formula & case & theory & remark & Arrhenius activation energy at 250 °C, relative to the adsorbed state [eV] & log10 of the rate constant from the adsorbed state in s⁻¹ at 250 °C & log10 of the reverse rate constant in s⁻¹ at 250 °C & log10 of the one-way (forward) rate per site in s⁻¹ at 250 °C, with no reverse reaction \\
\hline
SiOCH, modeled as methylated amorphous SiO$_2$ with 2.8 Si-CH$_3$ and 1.4 OH per nm² & reaction MeSH → SMe* + H* (by S-H scission, opening one of the surface's Si-O bonds; MeSH = methanethiol), 1.45 nm² cell, gas at 10 Pa & transition-state theory on HSE06-D3(BJ)//r²SCAN+rVV10 & r2SCAN+rVV10 missed its lab check on sticking probabilities; one patch of a glass that a learned potential made; the slab may have a lower form & 1.38 & -1.9 & 2.8 & -7.9 \\